DFT-r2SCAN gives one B atom captured by the Co monovacancy in cubic CoSi (cobalt monosilicide) (P213) (B coordinated by 3 Co and 4 Si) (remark: not checked against measurements) a binding energy of interstitial B to the vacancy (positive if they attract, without zero-point energy) of 0.43 eV and a binding energy of interstitial B to the vacancy (positive if they attract, with zero-point energy) of 0.48 eV. DFT-PBEsol gives the band of the bend of OH bonded to Hf (mixed with the Hf-O stretch of OH bonded to Hf; torsion of OH bonded to Si; the lower in wavenumber of 2 such; one mode per cell) at the reacting site before the step O-HfCl(OH)2* + H2O → O-Hf(OH)3* + HCl (earlier: HfCl4 binds at O-H and loses Cl as HCl, then H2O replaces the grafted group's Cl with OH, releasing HCl (twice)) on α-cristobalite SiO2(101) with 4.9 single silanols per nm² (1.6 nm² cell) (remark: not checked against measurements) an infrared intensity (per cell, field normal to the surface) of 1.5 km/mol. rev-vdW-DF2 predicts that solid C7H16BN (SMILES [BH3-][N+]12CCC(CC1)CC2) (molecules packed in space group P213, Z(primitive) = 4) (remark: this method missed its lab check on differences between like compounds; this functional's sublimation energies depend on the pseudopotentials) has a static sublimation energy (no vibrations) of 96.8 kJ/mol, a sublimation enthalpy at 298 K of 91.6 kJ/mol, an energy to separate the crystal into unrelaxed molecules of 98.6 kJ/mol and an energy change of a free molecule on relaxing from its shape in the crystal of -1.7 kJ/mol. r2SCAN+rVV10 predicts that Hf0.5Zr0.5O2:Sr (Pca2₁, 3.12% cation-site substitution, 1.56% of O sites vacant for charge balance) ((001) film with ε_xx = ε_yy = -2% in the film plane, one Zr16Hf15SrO63 SQS supercell, all polar units switched together via the tetragonal phase) has a volume per cation site (at the transition state) of 32.86 Å³ and a calculated band gap (at the transition state) of 4.29 eV. DFT-HSE06 gives Fe on the Al site in tetragonal ordered In0.5Al0.5P (P-4m2) (using elemental reference phases for the atomic chemical potentials) (remark: a hybrid suits this metal reservoir poorly; not checked against measurements) a formation energy with Fermi level in mid gap of 1.30 eV, a most stable charge with Fermi level in mid gap of -1 e, a formation energy with Fermi level at valence band top (charge 0) of 1.70 eV and a formation energy with Fermi level at valence band top (charge -1) of 2.44 eV. HSE06 on r2SCAN geometries gives GaAs (F-43m) with Hg on 3.12% of the Ga sites (6.9×10²⁰ cm⁻³) (periodic array of neutral dopants, at the undoped r2SCAN lattice, no spin-orbit coupling) (remark: not checked against measurements) a shift on doping of the lowest level into which the valence band edge splits of -0.683 eV, a spectral weight of the lowest level into which the valence band edge splits of 9 %, a shift on doping of the second-lowest level into which the valence band edge splits of 0.166 eV and a spectral weight of the second-lowest level into which the valence band edge splits of 89 %. DFT-HSE06 predicts that a C substitutional next to a C substitutional in diamond cubic silicon (M_tot = 0 μ_B at q = 0, M_tot = 1 μ_B at q = -1) (remark: the spin is unsure; may be a broken-symmetry spin state; the pair isn't bound at some charges; such values missed their lab check) has an emission width at 0 K (electron capture at charge 0) of 0.10 eV and an emission width at 0 K (hole capture at charge -1) of 0.13 eV. DFT-PBEsol gives Nb/Rh(110) (single adatom) (remark: the adatom is metastable, as it's lower once it enters or rearranges the surface) a distance to the nearest Rh atom (at its lowest site) of 2.45 Å, a height above the clean surface's outermost atom (at its lowest site) of 1.18 Å, a Bader charge (at its lowest site) of 1.05 e and a magnitude of its Hirshfeld spin moment (at its lowest site) of 0.00 μB. r2SCAN+rVV10 on rescaled rev-vdW-DF2 geometries gives one Sc atom filling a single Rh vacancy 4.3 Å beneath the Al/Rh-terminated (110) facet of RhAl (remark: the same calculation in rev-vdW-DF2 missed its lab check on pure metals) a substitution energy (Sc taken from solid Sc, Rh returned to solid Rh) of 2.53 eV. HSE06-D3(BJ)//r2SCAN+rVV10 predicts that the etch reaction LiF(s) + Hdmae(g) → Li(dmae)(g) + HF(g) (dmae = 2-dimethylaminoethoxide) of LiF(s) (Fm-3m) (remark: only r2SCAN+rVV10 has a lab check's verdict) has an overall reaction energy per atom removed of 3.43 eV. LAK on r2SCAN geometries predicts that gallium-doped InSb (F-43m) with a dopant concentration of 4.5×10²⁰ atoms/cm³ (3.12% of the indium replaced) (periodically arranged neutral impurities, cell dimensions from r2SCAN+rVV10 for the undoped crystal, no spin-orbit interaction) (remark: the same calculation in HSE06 missed its lab check) has a calculated change in the band gap on doping (between the host-like band edges) of -0.044 eV. r2SCAN+rVV10 gives one triplet O2 molecule in vitreous TiSi2O6 (at one cell's bottleneck, in a ring of 3 Ti, 3 Si and 6 O atoms, centred 2.09 Å from the nearest atom of the undisturbed glass, closest contact O to O 2.54 Å) (remark: not checked against measurements; a learned potential made the glass; the search can miss sites where the gas takes an electron or reacts) a barrier to permeation (highest point of the easiest path through the glass, relative to the free gas) of 0.73 eV, a barrier to diffusion (highest point of the easiest path through the glass, relative to the lowest site) of 1.05 eV and a zero-point correction to the barrier to permeation of 0.05 eV. rev-vdW-DF2 gives an ordered monolayer of the phosphonic acid C4H11O3P (R-PO(OH)2 → RPO3H* + ½ H2, R = butyl) on bare Re(0001) (remark: not checked against measurements; a small difference, which magnifies errors) a reaction energy per added molecule (on going from 3.81 to 4.36 per nm², negative if favourable) of -2.7 eV and a reaction energy per added molecule (on going from 4.36 to 5.08 per nm², negative if favourable) of -2.9 eV. rev-vdW-DF2 gives W in place of one Ti atom 4.2 Å below the TiN(100) surface a distance from W to the nearest Ti of 2.91 Å. DFT-PBEsol gives wurtzite ZnO with Ca on 25% of the cation sites ((0001) film at +3% biaxial strain, one quasi-random Zn36Ca12O48 cell) (remark: not checked against measurements) a longitudinal sound speed along c at open circuit of 5.61 km/s. DFT-HSE06 gives Ir on Al's site in wurtzite AlN (P63mc) (charge -1, spin 3/2, about C3v symmetry, nucleus: N with 3 Al at 1.84 Å and 1 Ir at 2.10 Å, 2.1 Å from the atom with the most spin) a principal ¹⁴N hyperfine value (smallest in size) of 2.24 MHz, a principal ¹⁴N hyperfine value (middle in size) of 2.24 MHz, a principal ¹⁴N hyperfine value (largest in size) of 4.20 MHz and a core-polarization part of the isotropic ¹⁴N hyperfine coupling of -1.82 MHz. LAK on r2SCAN geometries predicts that an O atom (bonded to 3 In and 1 Ga; to 2 In and 1 Ga without the defect; 3.01 Å from the defect) at interstitial H (charge +1; as a hydroxyl; nearest metals Ga at 2.5 Å, In at 2.7 Å, In at 2.8 Å, Ga at 3.1 Å and In at 3.1 Å) in amorphous indium-gallium oxide (2:1 In:Ga) (remark: such values missed their lab check; a learned potential made the glass; includes a lasting rearrangement of the glass) has a quadrupole coupling C_Q of ¹⁷O of 2.60 MHz. HSE06 on r2SCAN+rVV10 geometries gives Si substituting for Hf paired with an O vacancy at the 180° domain wall on (010) in polar orthorhombic (Pca2₁) HfO2 (wall: tetragonal pattern retained and polar layers in register, charge: 0, defect positions: (0, 0, 0) and (0.25, -0.25, 0.25) in nonpolar parent cell, site: O (CN 3), wall area per complex: 53 Å²) (remark: not checked against measurements; the defect partly reverses its neighbours) a size of its energy difference between the two domains of 0.384 eV. PBE0-D3(BJ)/SMD//B3LYP-D4 predicts that Sn-O scission by HF(aq) in Sn(CH3)(OH)2-OSn(OH)2CH3 (Sn-oxo resist cluster model) (1 M etchant, 3 more waters treated explicitly, bond from the metal to the incoming group forms first) (remark: this method missed its lab check; includes the metal's uptake of water; the metal may hold too few waters; forms with a further bridge, which can be much lower, were left out) has a Gibbs energy of the reactant complex relative to the separated reactants (25 °C) of -14.5 kJ/mol, a Gibbs energy of the first transition state relative to the separated reactants (Sn-F forms, 25 °C) of 5.9 kJ/mol, a Gibbs energy of the intermediate relative to the separated reactants (with the bond whole and a new group other than water on the metal, 25 °C) of -36.3 kJ/mol, a Gibbs energy of the second transition state relative to the separated reactants (Sn-O breaks, 25 °C) of -13.3 kJ/mol and a Gibbs energy of the product complex relative to the separated reactants (25 °C) of -26.8 kJ/mol. PBEsol on r2SCAN geometries predicts that P substituting for Ta in amorphous TaB2 (mean of the per-site values) (remark: not checked against measurements; a learned potential made the glass) has a substitution energy (against bulk P and bulk Ta) of 3.11 eV. r2SCAN+rVV10//rev-vdW-DF2 gives the reaction HfCp2N* → HfCp2* + N* on Hf/N-terminated HfN(100) (remark: the same calculation in rev-vdW-DF2 missed its lab check; an adsorbate's ring lies on the surface, and has nearly left its metal; the barrier may be far too high, as the path may not begin at the reactant's lowest pose) an activation barrier from the adsorbed reactant of 2.85 eV. PBE0-D3(BJ)//ωB97X-D3(BJ) predicts that the gas-phase protolysis Ti(N(CH3)2)2Cl2 + HCOOH → Ti(N(CH3)2)2(HCOO)Cl + HCl (remark: the same calculation in ωB97M-V missed its lab check on transition metals' reaction enthalpies) has a reaction enthalpy at 298 K of 20.3 kJ/mol. RPBE predicts that Ta4/Pt(111) (prior to any reaction with the substrate) (remark: the same calculation in r2SCAN+rVV10 missed its lab check; rests on an intact structure that is metastable against reacting with the surface) has an energy of the heaped or upright form less the flat-lying form of 0.85 eV. r2SCAN+rVV10//rev-vdW-DF2 gives Ir(cod)Cp adsorbed on Ir(100) (cod: 1,5-cyclooctadiene) (remark: the same calculation in rev-vdW-DF2 missed its lab check on binding energies) a harmonic free energy of adsorption at 10 Pa (200 °C) of -0.87 eV, a harmonic free energy of adsorption at 10 Pa (300 °C) of -0.60 eV and a harmonic free energy of adsorption at 10 Pa (400 °C) of -0.32 eV.